Computed values

At the r2SCAN level, BiLa₃O₃ (C2/m, no. 12) shows a mean La–neighbor distance (4 nearest neighbors) of 2.440 Å.